Computed values

Si-I, complex of In at a substitutional site and Al at a substitutional site, charge -1, spin 1/2, about C3v symmetry, nucleus: Si with 3 Si at 2.34 to 2.35 Å and 1 Al at 2.39 Å, 2.39 Å from the atom with the most spin, mean of 3 alike
functional: r2SCAN on HSE06 geometries
remark: the isotropic part lacks core polarization
isotropic HFCC of ²⁹Si: -11.3 MHz
²⁹Si anisotropic HFCC A_aniso (A∥ = A_iso + 2A_aniso): -2.29 MHz

bare Ru(0001), reaction HfCp(OMe)3 → C8H13HfO3* + H* (by C-H scission; HfCp(OMe)3 = (cyclopentadienyl)trimethoxohafnium) at a full inhibitor layer of acetic acid (bound by AcOH → C2H3O2* + ½ H2; 7.6 per nm²), less one molecule per cell,, 1.57 nm² cell
functional: rev-vdW-DF2//r2SCAN+rVV10
remark: not checked against measurements
TS energy relative to separated reactants: 1.05 eV
barrier height measured from the adsorbed state: 1.69 eV
TS energy on the inhibited surface relative to that on the uninhibited surface, each at its best site: 2.88 eV
reaction energy with the products still adsorbed, referenced to the separated reactants: 0.76 eV

(111) planar fault of intrinsic type in a random face-centered cubic Cu₀.₇₅Zn₀.₂₅ alloy, before any segregation
functional: RPBE on r2SCAN geometries
remark: the same calculation in r2SCAN missed its lab check
excess energy of the fault per unit area: -1.5 mJ/m²

surface reaction Al(C₂H₅)₃Cl* + RuCl(CO)₃* ⟶ Al(C₂H₅)₂Cl* + Ru(C₂H₅)Cl(CO)₃* on the Al-terminated RuAl(100) slab
functional: RPBE//rev-vdW-DF2
remark: this method puts whole depositions too far uphill; a pose with a barely broken bond is lower
ΔE_rxn (species adsorbed separately): 0.33 eV

InGaZnO₄ (space group P2/m), complex of a Zn-site vacancy and a W substitutional on In, Ga and Zn ordered in rows, charge +2, spin 1/2, on the In site with 6 O at a mean 2.19 Å, about C1 symmetry, nucleus: O with 2 Ga at 1.86 to 2.18 Å and 2 Zn at 2.01 to 2.02 Å, 2.55 Å from the atom with the most spin
functional: DD-PBE0 on HSE06 geometries
remark: not fully relaxed
a_iso(¹⁷O): -15.0 MHz
axial component of the ¹⁷O hyperfine tensor, (A∥ − A_iso)/2: -14.6 MHz
electric quadrupole interaction constant eQV_zz/h of O-17: -2.74 MHz
∫(ρ↑ − ρ↓) dV over the atom's Voronoi cell: 0.081 electrons

2H-AlN, C substitutional on N, 0 charge state, S = 1/2, symmetry close to Cs
functional: r2SCAN on HSE06 geometries
total aluminum spin population: 0.13 electrons
total carbon spin population: 0.60 electrons
total nitrogen spin population: 0.27 electrons

adsorbed B monomer on clean θ-TaN(0001) (Ta-terminated)
functional: rev-vdW-DF2
remark: the same calculation in r2SCAN+rVV10 missed its lab check on barriers
minimum activation energy for surface diffusion by hopping: 0.630 eV

CCO(ads) → C2(ads) + O(ads) on the Ir(111) surface
functional: RPBE//rev-vdW-DF2
transition-state energy relative to the adsorbed reactant: 3.51 eV

gaseous TaF3(NH2), name: amidotrifluorotantalum
functional: ωB97M-V without VV10//ωB97X-D3(BJ)
molecular dipole moment: 2.84 D

wurtzite AlN co-doped with Ca (8.33% of cation sites) and Si (8.33% of cation sites), (0001) epitaxial film, 0% biaxial strain, alloy modeled by one Al₄₀Ca₄Si₄N₄₈ SQS
functional: r²SCAN
remark: the same calculation in r2SCAN+rVV10 missed its lab check
ε_xx^∞ (x ⊥ c): 4.34
out-of-plane optical dielectric constant (parallel to c): 4.51

reaction Ni(Me-amd)2* → Ni(CH3NC(CH2)NCH3)(Me-amd)* + H* on Si-terminated NiSi2(111), Me-amd: N,N'-dimethylacetamidinate
functional: harmonic transition-state theory on rev-vdW-DF2
remark: this method missed its lab check on barriers
log10 k_f(200 °C) in s⁻¹: 3.3
log10 k_f(300 °C) in s⁻¹: 4.8
log10 k_f(400 °C) in s⁻¹: 5.9
log10(k_rev/s⁻¹) at 300 °C, per site at unit coverages: 5.9
log10 of the reaction probability per gas-surface collision at 300 °C: 0.0

O vacancy at the 180° domain wall on (100) in polar orthorhombic (Pca2₁) ZrO₂, with the tetragonal pattern reversed and the polar layers in register, charge 0, defect at (0.25, 0.75, 0.25) of the non-polar parent's cell, 3-fold O site, one defect per 51 Å² of wall
functional: LDA on r2SCAN+rVV10 geometries
remark: not checked against measurements
unsigned energy difference of the defect between the two domains: 0.001 eV

gaseous RhCp(PH3)⁻, doublet, anion of: (cyclopentadienyl)(phosphine)rhodium
functional: ωB97X-D3(BJ)
shortest distance from the central rhodium atom to a ligand carbon atom: 2.335 Å
longest Rh(center)–C(ligand) distance: 2.395 Å
Rh–P separation: 2.132 Å
Cp(centroid)–Rh–P angle: 152 °

amorphous Si:H at 10 at.% H concentration (cell composition H₁₂Si₁₀₈), one CH4 molecule, at one cell's bottleneck, in a ring of 16 Si atoms, centred 1.46 Å from the nearest atom of the undisturbed glass, closest contact H to H 1.82 Å, at the transition state
functional: r2SCAN+rVV10
remark: a learned potential made the glass
13th highest guest harmonic frequency in the frozen-host approximation: 330 cm^-1
14th highest guest harmonic frequency in the frozen-host approximation: 240 cm^-1

diamond-cubic Ge (space group Fd-3m), Fe at a substitutional site
functional: DD-RSH-CAM
d_NN(Fe–Ge) at q = 0: 2.45 Å
Fe dopant offset from the lattice site at q = 0: 0.12 Å
d_NN(Fe–Ge) at q = -1: 2.44 Å
Fe dopant offset from the lattice site at q = -1: 0.09 Å
d_NN(Fe–Ge) at q = -2: 2.42 Å
Fe dopant offset from the lattice site at q = -2: 0.07 Å

Mo (space group Im-3m), Mn on Mo's site
functional: RPBE
remark: a doubtful electronic state
local magnetic moment on the solute atom: 2.8 Bohr magnetons
difference in total spin moment between the defective and perfect supercells, M(defect) − M(perfect): 2.7 Bohr magnetons

breaking of the In-Sb bond in a cluster model of InSb, In(OH)₂(H₂O)-SbH₂, on reaction with H₃PO₄ in the aqueous phase, microsolvated by 3 extra waters, 1 mol/L etchant, metal binds the entering ligand first
functional: r2SCAN-D4/SMD//B3LYP-D4
remark: this method missed its lab check; the change with temperature is unreliable; the metal has fewer neighbors than in many solids, so may react far more easily than its film; the metal may hold too few waters; ωB97M-V's barriers on metals are below measured ones
log10 of the per-bond transition state theory rate in s⁻¹ at 80 °C in 1 M etchant: -4.1
log10 of the per-bond transition state theory rate in s⁻¹ at 160 °C in 1 M etchant: -0.9

MgO (space group Fm-3m), H on O's site, charge +1, no free-carrier scattering, 1e20 defects/cm³
functional: PBEsol (partly with r2SCAN force constants) + T-matrix and Boltzmann transport
remark: the same calculation in r2SCAN missed its lab check on dopants that give free carriers; the defect's scattering is probably a little low
lattice thermal conductivity κ_L at 300 K for a boundary mean free path of 20 nm: 18.3 W/m·K
lattice thermal conductivity κ_L at 300 K for a boundary mean free path of 100 nm: 29.7 W/m·K
lattice thermal conductivity κ_L at 300 K for a boundary mean free path of 1000 nm: 40.2 W/m·K

monoclinic Ga₂O₃, H substitutional on O, Wyckoff position 4i, 3-fold coordinated by Ga, average bond length 1.87 Å
functional: r²SCAN
net atomic charge of H from Bader analysis, defect charge state +1: -0.48 e
net atomic charge of H from Bader analysis, defect charge state -1: -0.43 e

N interstitial at the coincidence-site-lattice interface between RuAl(110) and Si-terminated 3C-SiC(111), minimum-energy site, areal solute density 1/1.64 nm⁻², commensurate 13:20 surface cells, θ = 16.1°, ε(SiC) = 0.8%, -1.3%
functional: r²SCAN
remark: an idealized interface, with no sites tried inside the SiC
shortest N–Si interatomic distance involving the solute: 1.69 Å
shortest N–Al interatomic distance involving the solute: 1.79 Å
shortest N–Ru interatomic distance involving the solute: 2.03 Å
N solute charge from Bader analysis: -1.88 e
N solute Voronoi volume: 10.2 Å³

ordered Hf₀.₅Zr₀.₅O₂ (space group Pc), complex of interstitial H and an Al substitutional on Zr, atomically ordered alloy, global-minimum geometry for each charge state q
functional: HSE06
remark: not checked against measurements
charge-state -2 relaxation volume, Fermi level pinned to the valence band edge: 1.5 Å³
trace of the relaxation volume tensor for q = -2, E_F at the CBM: -2.0 Å³
slope of defect formation energy vs. (001) biaxial tensile strain, charge state -2, Fermi level at VBM: 36 meV/%
dE_f/dε (uniaxial stress ∥ [100], tensile ε > 0, q = -2, E_F = E_VBM): 7 meV/%

α-cristobalite SiO2(101) with 4.9 single silanols per nm², F atom (in F4HOW; bonded to W; one of 4 alike) of the adsorbed product of the step O-WF5* + H2O → O-WF4(OH)* + HF (earlier: WF6 binds at O-H and loses F as HF), coverage 0.61 per nm²
functional: PBEsol ΔSCF on r2SCAN+rVV10 geometries
remark: not checked against measurements; the product may have lower forms; less sure, as electrons probably drifted into a level that the hole pulls down
F 1s BE shift (reference: F attached to W in WF₆ vapor): -2.08 eV

wurtzite ZnO (space group P63mc), N on O's site next to N on O's site, charge +2, C1 symmetry, atom: one of the defect's two N, with 1 N and 2 Zn as neighbours
functional: r²SCAN
remark: the structure may be metastable in r2SCAN; the structure changed as it relaxed
Einstein frequency along the stiffest axis (all other atoms fixed): 1587 cm^-1
ν̃_E (intermediate-stiffness axis, all other atoms fixed): 242 cm^-1
Einstein wavenumber along the softest principal axis (all other atoms fixed): 217 cm^-1

wurtzite AlN with 33.3% La on the cation sublattice, (0001) epitaxial film, +3% biaxial strain, alloy modeled by one Al₃₂La₁₆N₄₈ SQS
functional: PBEsol
remark: not checked against measurements
static dielectric constant in the c-plane, strain-clamped: 17.59
ε_∥(0) for E ∥ c at fixed strain: 19.93